Computed values

Cd4S3Se (#6)
functional: PBEsol+D3(BJ)
average volume per atom: 24.6 Å³ per atom

Co2AgPd (P2/m)
functional: EAM (force field)
bulk modulus K: 178 GPa

BaSrHfSnO6 (#47), +1.6% [010] uniaxial strain
functional: DFT-PBEsol
remark: doubtful
harmonic mean of the directional hole effective masses: 1.148 m_e

Ge7C (P3m1)
functional: MACE-MPA-0 (machine-learned potential)
average volume per atom: 20.7 Å³ per atom